Calculated properties

compound; symmetry; theory; remark; total energy with respect to the I4/mmm-ordered phase [meV per atom]
PtRhNiAl3; P4mm; optB88-vdW; doubtful: it includes the strain energy of another functional's geometry; 12.15
Au₂Cu; Cmcm, No. 63; PET-MAD-S 1.6 (machine-learned potential); -; 26.08
Au₄In₃Sb; Cmmm, No. 65; r2SCAN; doubtful: the cells may differ in a second way, such as a distortion that only some of them made, so their differences needn't come from the stated change; 9.066
Ti6CuRhPt4; Pmmm; HISS; doubtful: it includes the strain energy of another functional's geometry; -14.64